Simulation summary

With PET-OMAD-S (machine-learned potential), we obtain for Mg5ZnSe2Te4 in P3m1 a formation energy of -0.86 eV per atom. With LDA, we obtain for PtPdAgSb in F-43m a density of states within about 0.2 eV of the Fermi energy of 0.398 states/eV per atom and an avg. Fermi velocity v_F of 7.163 10⁵ m/s. With PBEsol, we obtain for SrIrRh in Imma a calculated VBM–CBM gap of 0.00 eV. With optB86b-vdW, we obtain for Ca5TeSe4 in Immm a harmonic mean of the directional hole effective masses of 0.411 m0. Calculations on RbMg4P3 in P4/mmm with r2SCAN+D4 yield a calculated smallest direct gap of 1.931 eV. With r2SCAN+SOC, we obtain for Mo2RuAl9 in P312 an average volume per atom of 14.9 Å³ per atom. With LDA, we obtain for TlCd2BO3BrCl in R3 (remark: doubtful: it includes the strain energy of another functional's geometry) a formation energy of -1.54 eV per atom. Calculations on YPdAu4 in F-43m with HSE06 yield a lowest q = 0 optical phonon frequency ν_opt (minus sign if imaginary) of 32.21 cm^-1. Calculations on ilmenite-type MnGeO3 with PET-OMat-S (machine-learned potential) (remark: without LO-TO splitting) yield a highest optical phonon frequency at Γ of 649 cm^-1. Calculations on Cs2LiAlCl6 in Fm-3m (+2.25% biaxial strain in the (111) plane, other dimensions held) with PBEsol (remark: without LO-TO splitting) yield a highest optical phonon frequency at Γ of 329 cm^-1. Calculations on Al3NPAs in P3m1 with TM yield an average volume per atom of 17.4 Å³ per atom. Calculations on MgFeF6 in R-3 with PBEsol+U yield a net spin moment of 0.50 Bohr magnetons per atom. With LDA, we obtain for Mo4AlSnC2 in P-6m2 a calculated VBM–CBM gap of 0.00 eV. Calculations on L12 Pt3Ni with PBEsol (remark: without LO-TO splitting) yield a highest optical phonon frequency at Γ of 213 cm^-1. With HSE06, we obtain for Ga2Al3PSb4 in R3m a calculated smallest direct gap of 0.641 eV. Calculations on Ag2GaBSe2S2 in C2 with optB88-vdW yield a calculated VBM–CBM gap of 1.14 eV.